Computed values

* gas-phase reaction Ir(EtCp)(chd) → Ir(chd) + EtCp, chd: 1,3-cyclohexadiene: ωB97M(2)//PBE0-D3(BJ) (remark: not checked against measurements) bond dissociation enthalpy at 298 K 560.1 kJ/mol